- monoclinic SrRhBi (P2₁/m), (010) slab, 9.0 Å thick layer: HSE06 hybrid DFT (remark: doubtful: it includes the strain energy of another functional's geometry) E_surf 0.89 J/m^2
- hexagonal Ag₃Al (P-6m2), (11-20) slab, 4.3 Å thick layer: DFT (PBEsol) E_surf 1.27 J/m^2